B3LYP-D4/C-PCM with no outer waters run on aqueous [MoF2(OH)3(H2O)]⁻, distorted octahedral, triplet finished: interatomic distance between bonded molybdenum and fluorine atoms = 2.026 Å, shortest Mo–O(hydroxide) distance = 1.928 Å, maximum Mo–O bond length to a hydroxide ligand = 1.970 Å, r(Mo–O_water) = 2.335 Å
B3LYP-D4/C-PCM with no outer waters run on [MoO3F(OH)]²⁻ anion in water, distorted trigonal bipyramidal, singlet finished: interatomic distance between bonded molybdenum and fluorine atoms = 2.148 Å, Mo–O(oxo) bond distance = 1.752 Å, Mo–OH bond length = 2.001 Å